Calculated properties

Task: estimate the r2SCAN+rVV10 result for one H2O molecule in amorphous SnO2 (at one cell's bottleneck, in a ring of 5 Sn and 5 O atoms, centred 0.96 Å from the nearest atom of the undisturbed glass, closest contact H to O 1.33 Å) (remark: not checked against measurements; a learned potential made the glass; bonds of the glass change; for the intact gas, which may also react with the glass; the barrier is only a lower bound for its path).
Answer: barrier to permeation (highest point of the easiest path through the glass, relative to the free gas) 2.49 eV, barrier to diffusion (highest point of the easiest path through the glass, relative to the lowest site) 3.20 eV and zero-point correction to the barrier to permeation 0.11 eV

Task: estimate the DFT (PBEsol) result for one adsorbed Mg atom at an A-type step (square, {100}-like step face) on Mg(0001).
Answer: energy at the step's foot relative to the terrace -0.744 eV

Q: What does DD-r2SCAN give for interstitial C complexed with a substitutional Te dopant in diamond cubic Si (spin-polarized, total moment 0 μB at charge state +2 and 1 μB at charge state +1) (remark: such values missed their lab check)?
A: The vertical emission energy if radiative (electron capture at charge +2) is 0.55 eV and the vertical photoionization energy (hole release from charge +2) is 0.60 eV.

Q: What does DFT (r2SCAN) give for a Ga atom (bonded to 4 O at 1.81 to 1.86 Å) (the higher in coupling of 2 such) in amorphous GaZnO_x (Ga/Zn = 5/1) (defect-free, melt-quenched sample 6) (remark: such values missed their lab check; a learned potential made the glass; the sign means little, as η is near 1)?
A: The quadrupole coupling C_Q of ⁷¹Ga is 14.3 MHz and the field-gradient asymmetry η is 0.98.

Task: estimate the DFT (r2SCAN) result for β-phase Ga2O3 (C2/m) doped on Ga sites to P/(P + Ga) = 1.67 at.% (6.3×10²⁰ P atoms/cm³) (periodically repeated neutral dopants, site with 4 O neighbors and point symmetry m, r2SCAN lattice constants of the pristine host, no SOC) (remark: not checked against measurements).
Answer: Fermi level above the conduction band edge 1.204 eV

Q: What does hybrid DFT (HSE06) give for Mg on Al's site in rhombohedral LaAlO3 [R-3c] (net spin 1 μB at charge 0 and 0 μB at charge -1) (remark: from an extrapolated curve; such barriers missed their lab check, and real ones can be far lower)?
A: The classical capture barrier from the configuration-coordinate curves (hole capture at charge -1) is 0.09 eV and the Marcus capture barrier (hole capture at charge -1) is 0.13 eV.

Task: estimate the DFT-LDA result for an antiparallel bilayer of GaSe-type GaTe in AbbA AccA stacking (stacking order: bottom → top, anions: uppercase) (remark: not checked against measurements).
Answer: energy relative to AbbA BaaB stacking 78.73 meV per unit cell and interlayer spacing between the facing atomic planes 4.179 Å

Q: What does transition-state theory on PBEsol with r2SCAN+rVV10's prefactor give for an isolated Ta adatom on strained Ir(111) (in-plane εxx = εyy = −3%) (remark: not checked against measurements)?
A: The rate per path of hopping in the easiest direction (25 °C) is 12000 s⁻¹, the rate per path of hopping in the easiest direction (100 °C) is 580000 s⁻¹, the rate per path of hopping in the easiest direction (250 °C) is 4.7e+07 s⁻¹ and the rate per path of hopping in the easiest direction (400 °C) is 5.3e+08 s⁻¹.

Task: estimate the DD-RSH-CAM result for a Li dopant on a Mg site in cubic MgZn7Se8 [F-43m, No. 216] (atomically ordered alloy).
Answer: distance from the Li atom to its nearest neighbour, Se (charge +1) 2.33 Å and displacement of the Li atom from the lattice site (charge +1) 0.50 Å

Task: estimate the DD-PBE0 on HSE06 geometries result for a vacant In site complexed with a P-on-In antisite defect in zinc-blende InP (charge 0, spin 1/2, about Cs symmetry, nucleus: P with 4 In at 2.56 to 2.58 Å, 4.07 Å from the atom with the most spin, mean of 2 alike) (remark: a lower, rearranged state exists).
Answer: net spin on the atom (in its Voronoi cell) 0.044 electrons

Q: What does r2SCAN+rVV10 give for the band of the skeletal bend at Zr bonded to six O (mixed with the skeletal bend at Zr bonded to seven O; symmetric Hf-O stretch of O bonded to Hf and two Zr; one mode per cell) at the reacting site after the step O-H* + HfCl4 → O-HfCl3* + HCl on (001) facet of monoclinic ZrO2 hydroxylated to 7.5 bridging OH sites per nm² (1.1 nm² surface cell) (remark: such values missed their lab check in r2SCAN+rVV10; the product may have lower forms)?
A: The harmonic wavenumber is 619 cm-1 and the harmonic wavenumber with D in place of H is 632 cm-1.

Q: What does r2SCAN+rVV10 give for the band of the Hf-C stretch of CH3 bonded to Hf (mixed with the torsion of OH bonded to Si; one mode per cell) at the reacting site after the step O-H* + HfCp2Me2 → O-Hf(C5H5)2Me* + CH4 on hydroxylated α-cristobalite SiO2(101) (single silanols, 4.9 OH/nm²) (1.6 nm² surface cell) (remark: such values missed their lab check in r2SCAN+rVV10; the product may have lower forms)?
A: The harmonic wavenumber is 478 cm-1 and the harmonic wavenumber with D in place of H is 429 cm-1.

Q: What does DFT (PBEsol) give for layered hexagonal (held flat) AlN with Zr on 6.25% of the cation sites and compensating vacancies on 2.08% of the cation sites (clamped to the wurtzite phase's (0001) plane at 0% biaxial strain, one quasi-random Al44Zr3N48 cell) (remark: not checked against measurements)?
A: The lattice constant a is 3.158 Å and the lattice constant c is 4.434 Å.

Task: estimate the r2SCAN molecular dynamics result for the recoil ejection of O from the surface of Si0.5Ge0.5(100)-(2×1), with one H on each dimer atom, then modified (added O: 6.5 per nm²) (kick along the outward normal to the O atom, which has 2 O-Si bonds to the surface and lies 1.21 Å below the highest atom, 1.22 nm² cell at 0 K, one trajectory after a recoil of 12.02 eV).
Answer: kinetic energy of the O along the normal (at 4.59 fs) 10.14 eV, kinetic energy of the O along the normal (at 9.86 fs) 6.85 eV, kinetic energy of the O along the normal (at 15.27 fs) 4.35 eV, kinetic energy of the O along the normal (at 23.46 fs) 2.51 eV, kinetic energy of the O along the normal (at 34.49 fs) 1.31 eV and kinetic energy of the O along the normal (at 50.24 fs) 0.51 eV

Q: What does optB88-vdW//rev-vdW-DF2 give for the reaction Ru(chd)(CO)2* → Ru(chd)(CO)* + CO* on Al/Ru-terminated RuAl(110) (chd: 1,3-cyclohexadiene) (remark: this method puts whole depositions too far uphill)?
A: The reaction energy (each species adsorbed separately) is -0.18 eV.

Task: estimate the RPBE result for an isolated Ni adatom on strained Cu(111) (in-plane εxx = εyy = −1.5%) (remark: the same calculation in r2SCAN+rVV10 missed its lab check on metal adatoms; functionals disagree on its spin).
Answer: adsorption energy from the free atom (negative if bound) -2.565 eV